[DFT (PBE)] rhombohedral ordered Ge0.7Si0.3 [#160], -0.8% (10-10) biaxial strain: mean atomic volume = 22.5 Å³/atom